Simulation summary

(11-20) rhombohedral Co4GaGe3 surface in R3 by r²SCAN => surface energy 1.4 J/m^2
Tl4Sb4TeS7 in R3m, (11-20) surface by r²SCAN+rVV10 (remark: perhaps lowered by a distortion) => surface energy 0.3 J/m^2
(02-21) rhombohedral Au2Sn3S4 surface in R-3m by r²SCAN+rVV10 (remark: perhaps lowered by a distortion) => surface energy 0.2 J/m^2
(11-4) triclinic AgOF surface in P-1 by r²SCAN => surface energy 0.2 J/m^2